First-principles data

| Formula | System | Theory | Remark | Overall barrier (largest rise from any state to a later one, desorption included) [eV] |
|---|---|---|---|---|
| Ge(110) surface with each topmost Ge atom bonded to one H atom | etch step (*Ge)(*GeH)2Ge• + Cl2(g) → (*Ge)(*GeH)2GeCl + Cl(g) (the dangling bond taking Cl from Cl2), 1.36 nm² cell | HSE06-D3(BJ)//r2SCAN+rVV10 | this method missed its lab check on barriers; no saddle was found; other bonds change too; semilocal DFT tends to lower or remove radicals' barriers; the barrier from the intact adsorbed state is unknown | 1.48 |